Calculated properties

Q: What does DFT (PBEsol) give for the Mo monomer at an A step (square microfacet) on Cu(111) (remark: the adatom is metastable, as it's lower once it enters or rearranges the surface)?
A: The energy change on moving from the terrace to the foot of the step is -1.007 eV.

Q: What does RPBE give for Rh/Rh(111), single adatom at a B-type step with alternating Rh and Ge edge atoms (remark: the adatom is metastable, as it's lower once it enters or rearranges the surface; the added element's arrangement is assumed)?
A: The energy change on moving from the terrace to the foot of the step is -0.773 eV.

Q: What does r2SCAN+rVV10 give for an isolated iridium adatom at an A step on Ir(111)?
A: The energy change on moving from the terrace to the foot of the step is -1.717 eV.